Simulation summary

TiCo2Al3(1 1 0) slab [P4/mmm, #123], film 4.0 angstroms in thickness
functional: DFT-r2SCAN
surface energy per unit area: 2.01 J m⁻²

MgLa2Au3Ga4 [P-4m2, #115]
functional: DFT-HSE06
electronic DOS in a window of about ±0.4 eV centered on the Fermi energy: 0.410 states/eV per atom

ordered InP0.4As0.2Sb0.4 [F222, #22], substitutional Ge impurity at the In site (next to 4 Sb), 1/15 substitution
functional: AM05
remark: doubtful: it includes the strain energy of another functional's geometry
ΔE_sub: 0.80 eV

LiGaSi2O6 [C2/c], (001) surface, 9.9 Å film
functional: DFT (LDA)
remark: doubtful: it includes the strain energy of another functional's geometry
surface energy per unit area: 1.60 J m⁻²

Cs2MgBrCl3 [Immm, #71]
functional: DFT-PBEsol
B0: 20 GPa

Sc2PtPdGa4(0 1 0) slab [Amm2, #38], film 10.6 angstroms in thickness
functional: DFT-PBEsol
surface energy per unit area: 1.66 J m⁻²

ordered Mg2.5Zn0.5Ag2(1 0 1) slab [P4/mmm, #123], film 9.8 angstroms in thickness
functional: DFT-PBEsol
computed band gap Eg: 0.00 eV

La2Y2Ge2O [I4/mmm, #139]
functional: r2SCAN+D3(BJ)-ATM
V/N: 24.2 A^3/atom

ordered Sn0.6Ge0.4 [Imm2, #44]
functional: DFT-r2SCAN
V/N: 30.0 A^3/atom

CaTiF6(0 0 1) slab [Fm-3m, #225], film 12.3 angstroms in thickness
functional: r2SCAN+D3(BJ)
electron affinity: 4.55 eV

Sc2ZrIr9 [P4/mmm, #123], neutral Ir-on-Sc antisite defect, supercell of 24 atoms
functional: r2SCAN+D3(BJ)+SOC
electronic DOS in a window of about ±0.4 eV centered on the Fermi energy: 0.735 states/eV per atom

6R-TaS2 [R3m, #160], substitutional I impurity at the S site (site 1 of 4), I doping level: 6.25%
functional: r2SCAN-L
remark: doubtful: the cells may differ in a second way, such as a distortion that only some of them made, so their differences needn't come from the stated change
electronic DOS in a window of about ±0.4 eV centered on the Fermi energy: 0.555 states/eV per atom

ordered Ge0.4Si0.6 [Imma, #74], substitutional Ga impurity at the Si site (site 1 of 3), Ga doping level: 16.7%
functional: DFT-HSE06
computed largest Eg near the Fermi energy: 0.349 eV
computed energy gap between occupied and unoccupied states: 0.000 eV

CaLaBi6 [P4/mmm]
functional: DFT-HSE06
remark: doubtful
electronic DOS in a window of about ±0.4 eV centered on the Fermi energy: 0.519 states/eV per atom

Ir7Pt [Fm-3m, #225]
functional: HSEsol
electronic DOS in a window of about ±0.4 eV centered on the Fermi energy: 0.855 states/eV per atom

Rb2AuCuTe2 [C2/m]
functional: PET-OMAD-S (machine-learned potential)
E_f: -0.55 eV atom⁻¹

Ti2WB2(1 0 0) slab [P4/mbm, #127], film 12.0 angstroms in thickness
functional: TM
electronic DOS in a window of about ±0.2 eV centered on the Fermi energy: 0.560 states/eV per atom

Mg2AgGaSeS3 [Cm]
functional: DFT-r2SCAN
onset of the high-absorption region (α ≥ 10/μm): 3.441 eV
R(589 nm): 17.49 %
refractive index n (λ = 589 nm): 2.438
extinction coefficient k at 589 nm: 0.000
refractive index n (λ = 193 nm): 2.623
extinction coefficient k at 193 nm: 1.435

HfZr5Ru4 [P4/mmm]
functional: DFT-PBEsol
B0: 167 GPa

SrBi2O4 [C2/m, #12], substitutional Pd impurity at the Bi site (site 2 of 2), Pd doping level: 25%
functional: r2SCAN+rVV10
computed largest Eg near the Fermi energy: 0.205 eV
computed energy gap between occupied and unoccupied states: 0.000 eV

KIrS2 [P-3m1, #164]
functional: optB88-vdW
computed band gap Eg: 1.26 eV

cubic BaNbO3, substitutional Ca impurity at the Ba site, 1/8 substitution
functional: DFT-r2SCAN
ΔE_sub: 0.80 eV

Sb2ScAlO6 [R3m, #160]
functional: RPA@r2SCAN
mixing energy relative to SbAlO3 and SbScO3 in the R3m structure: 8.277 meV/atom

ordered TiS1.5Se0.5 [Pm, #6]
functional: optB88-vdW
electronic DOS in a window of about ±0.4 eV centered on the Fermi energy: 0.270 states/eV per atom